Simulation summary

At the r2SCAN+rVV10 level, a single Cu adatom at an Bi-substituted B-type step of Cu(111), with every second edge atom replaced by Bi (remark: this method missed its lab check on metal adatoms; the adatom is metastable, as it's lower once it enters or rearranges the surface; the adatom is partly embedded, or the surface buckles under it; the added element's arrangement is assumed) shows an adatom adsorption energy at the lower step edge, referenced to the isolated atom (negative if bound) of -3.666 eV.

At the RPBE level, an individual Cu adatom at the Pt(111) B-step with triangular microfacets (remark: the same calculation in r2SCAN+rVV10 missed its lab check on metal adatoms; the program warned about an electronic state) shows an adatom adsorption energy at the lower step edge, referenced to the isolated atom (negative if bound) of -3.111 eV.

At the r2SCAN+rVV10 level, a single Rh adatom at an A step (with a square microfacet), with Ge in every second site of its edge, of Rh(111) (remark: this method missed its lab check on metal adatoms; the adatom is metastable, as it's lower once it enters or rearranges the surface; the slab's magnetism may be an artefact; the added element's arrangement is assumed) shows an adatom adsorption energy at the lower step edge, referenced to the isolated atom (negative if bound) of -5.345 eV.

At the r2SCAN+rVV10 level, an isolated Ir adatom at an Ta-alloyed A-type step edge on Ir(111) (Ta in alternate edge sites) (remark: this method missed its lab check on metal adatoms; the added element's arrangement is assumed) shows an adatom adsorption energy at the lower step edge, referenced to the isolated atom (negative if bound) of -7.447 eV.